Q: What does DFT-HSE06 give for ScHf2Zr3N6 (C2/m, No. 12) (remark: doubtful: it includes the strain energy of another functional's geometry)?
A: The E_form is -1.89 eV atom⁻¹.

Task: estimate the DFT-PBEsol result for VWIr2 (Imma, No. 74).
Answer: E_form -0.34 eV atom⁻¹

Q: What does BLYP give for PdPtF8 (Imm2, No. 44)?
A: The E_form is -1.44 eV atom⁻¹.

Q: What does PBEsol+D3(BJ) give for In2PAs (P-6m2, No. 187) (remark: doubtful: it includes the strain energy of another functional's geometry)?
A: The E_form is 0.02 eV atom⁻¹.

Q: What does DFT-HSE06 give for MnPdTe4 (C2/m, No. 12) (remark: doubtful: it includes the strain energy of another functional's geometry)?
A: The E_form is -0.30 eV atom⁻¹.

Q: What does DFT (LDA) give for Ag2ClF2 (Fddd, No. 70) (remark: doubtful: it includes the strain energy of another functional's geometry)?
A: The E_form is -0.96 eV atom⁻¹.

Task: estimate the DFT-PBEsol result for HfPtSi (P2_1/m, No. 11).
Answer: E_form -1.16 eV atom⁻¹

Task: estimate the DFT-r2SCAN result for alpha-MnSO4.
Answer: E_form -1.78 eV atom⁻¹
Experiment gives MnSO4 (Cmcm) a formation enthalpy of -1063 kJ/mol (298 K).

Q: What does DFT-HSE06 give for BaSrAgBi (F-43m, No. 216)?
A: The E_form is -0.73 eV atom⁻¹.

Q: What does MACE-MPA-0 (machine-learned potential) give for Ag2RuBr6 (R-3) (remark: doubtful: it includes the strain energy of another functional's geometry)?
A: The E_form is -0.47 eV atom⁻¹.

Q: What does DFT-PBEsol give for Hf2MoPd (Fm-3m)?
A: The E_form is -0.42 eV atom⁻¹.

Q: What does N12 give for Sr2Ca2Si3GeN4 (Pm)?
A: The E_form is -0.60 eV atom⁻¹.

Q: What does DFT-HSE06 give for Sc2Au3Ag (P4mm) (remark: doubtful: it includes the strain energy of another functional's geometry)?
A: The E_form is -0.75 eV atom⁻¹.

Q: What does PBEsol+D3(BJ) give for Ca3PBr3 (Pm-3m) (remark: doubtful: it includes the strain energy of another functional's geometry)?
A: The E_form is -2.15 eV atom⁻¹.

Q: What does rSCAN give for CsS3 (P-1, No. 2) (remark: doubtful: it includes the strain energy of another functional's geometry)?
A: The E_form is -0.66 eV atom⁻¹.

Q: What does r²SCAN+D4 give for NaAg2Cl3 (I4/mmm, No. 139)?
A: The E_form is -1.15 eV atom⁻¹.

Q: What does r²SCAN+SOC give for LiMgLa2Au4Zn4 (C2/m, No. 12) (remark: doubtful: it includes the strain energy of another functional's geometry)?
A: The E_form is -0.62 eV atom⁻¹.

Q: What does DFT-r2SCAN give for Mg3BeCd2Se6 (P1, No. 1)?
A: The E_form is -1.12 eV atom⁻¹.

Task: estimate the WC result for Mg3HgTe4 (P-43m, No. 215).
Answer: E_form -0.65 eV atom⁻¹

Task: estimate the DFT-HSE06 result for Sr2AgBi (Fm-3m, No. 225) (remark: doubtful: it includes the strain energy of another functional's geometry).
Answer: E_form -0.70 eV atom⁻¹

Q: What does DFT-PBEsol give for Sr3Pd6Sn3AsP2 (Fmm2, No. 42)?
A: The E_form is -0.78 eV atom⁻¹.

Q: What does DFT-PBEsol give for Ba2SiTeS3 (Cc, No. 9)?
A: The E_form is -1.50 eV atom⁻¹.

Task: estimate the DFT-r2SCAN result for InGa4AlAs6 (P3).
Answer: E_form -0.46 eV atom⁻¹

Q: What does DFT-r2SCAN give for Ca2Au10AlGa (P-4m2)?
A: The E_form is -0.48 eV atom⁻¹.